B3LYP-D4/C-PCM with 12 explicit outer waters run on [Sb(OH)4(H2O)2]⁺ in aqueous solution, octahedral, singlet finished: mean Sb–O(hydroxo) distance = 1.977 angstrom, average Sb–O_w bond distance = 2.133 angstrom, mean number of H-bonds donated by the solute to the outer waters = 7.7, average number of solute–outer water hydrogen bonds with the solute as acceptor = 3.7